Simulation summary

compound; case; functional; result
(2,4-dimethylpentadienyl)(ethylcyclopentadienyl)ruthenium adsorbed on Ru(0001), with a quarter layer of O in hcp hollows (2×2); coverage 0.99 per nm², intact; r2SCAN+rVV10; "net atoms-in-molecules (Bader) charge on the adsorbate 0.24 e; change in surface work function due to the adsorbate -1.93 eV"
CH2CCH adsorbed on the Mo(110) surface; -; rev-vdW-DF2; "net QTAIM charge on the adsorbate -1.24 e; adsorption-induced work function change at a coverage of one adsorbate per 1.12 nm² -0.25 eV; highest adsorbate normal-mode frequency (harmonic approximation) 3060 cm⁻¹"